DFT results

Compound	Case	Method	Remark	Quadrupole coupling constant C_Q of ¹¹⁵In [MHz]
amorphous InGaZnO4 of low density (5.53 g/cm³)	In atom (bonded to 5 O; to 6 O without the defect; 2.42 Å from the defect) at an O vacancy holding one H (charge +1; as H on metal; the missing O was bonded to 3 In and 1 Ga; nearest metals Ga at 1.9 Å, In at 2.3 Å, In at 2.4 Å, In at 2.5 Å and In at 3.0 Å)	HSE06 on r²SCAN geometries	such values missed their lab check, which had only other elements; a learned potential made the glass	237